First-principles data

According to r2SCAN+rVV10, a SnF₄ (001)/ZnSe (100) stack has a work of separation of 0.409 J/m², a shortest distance across of 2.29 Å and an interface dipole of 1.21 eV.
According to r2SCAN+rVV10, Fm-3m Al(100) on P212121 BaGeO3(001) (remark: this method failed a lab check: work of separation) has a work of separation of 0.794 J/m².
According to r2SCAN+rVV10, a Ti₂AlC (0001)/cubic ZnS (110) stack (remark: this method failed a lab check: work of separation) has a work of separation of 2.98 J/m².
At the r2SCAN+rVV10 level, an Al (110)/Rb₂O (110) stack, fit 3 (remark: this method failed a lab check: work of separation) shows a work of separation of 1.49 J/m².
According to r2SCAN+rVV10, a Ta (110)/GeF₂ (101) stack (remark: this method failed a lab check: work of separation) has a work of separation of 2.05 J/m².
According to r2SCAN+rVV10, a Ni₂Ge (001)/Cu₂GeTe₃ (010) stack, fit 2 has a work of separation of 1.76 J/m², a shortest distance across of 2.43 Å and a contact potential of 0.0393 eV.
According to r2SCAN+rVV10, Pnma ZrGe(001) on P63/mmc Os(0001) has a work of separation of 3.69 J/m², a shortest distance across of 2.52 Å and a contact potential of -1.57 eV.
According to r2SCAN+rVV10, a LaS (100)/ThP (100) stack has a work of separation of 2.03 J/m², a shortest distance across of 2.92 Å and a contact potential of -0.850 eV.
According to r2SCAN+rVV10, a Xe (111)/Sr₃V₂O₈ (0001) stack has a work of separation of 0.212 J/m², a shortest distance across of 3.49 Å and an interface dipole of 0.128 eV.
At the r2SCAN+rVV10 level, a ZrNi₃ (101̄0)/SrCN₂ (011̄2) stack (remark: this method failed a lab check: work of separation) shows a work of separation of 1.28 J/m².
According to r2SCAN+rVV10, an InGaAs₂ (100) [zincblende (110)]/BaMgF₄ (010) stack has a work of separation of 0.624 J/m², a shortest distance across of 2.37 Å and an interface dipole of 0.867 eV.
At the r2SCAN+rVV10 level, a GaAs (111)B/CaZn₂P₂ (0001) stack shows a work of separation of 1.10 J/m², a shortest distance across of 2.24 Å and an interface dipole of -0.197 eV.
According to r2SCAN+rVV10, a PbO (100)/TiO₂ (101) (P4₂/mnm) stack has a work of separation of 0.370 J/m², a shortest distance across of 3.12 Å and an interface dipole of -0.0286 eV.
At the r2SCAN+rVV10 level, a Na₂Te (110)/CuGaS₂ (110) stack shows a work of separation of 0.614 J/m², a shortest distance across of 2.65 Å and an interface dipole of -1.61 eV.
According to r2SCAN+rVV10, P4/mcc TaTe4(100) on P4/mmm NbRu(110) has a work of separation of 1.99 J/m², a shortest distance across of 2.58 Å and a contact potential of 0.326 eV.
According to r2SCAN+rVV10, I4/mcm Ta2Ni(110) on Aea2 Si2CN4(100) (remark: this method failed a lab check: work of separation) has a work of separation of 2.60 J/m².